DFT results

| compound | theory | remark | reaction energy at infinite separation of the adsorbed species [eV] |
|---|---|---|---|
| surface reaction Hf(CH2)* ⟶ Hf* + CH2* over Si-terminated HfSi (210) in the b < c < a axis setting | RPBE//rev-vdW-DF2 | this method puts whole depositions too far uphill | 0.56 |
| cyclo[CH2CH2CH2CH2CHCH]* → cyclo[CH2CH2CH2CHCHCH]* + H* step on hexagonal MoSi2(10-11) (Si termination) | r2SCAN+rVV10//rev-vdW-DF2 | not checked against measurements | 0.59 |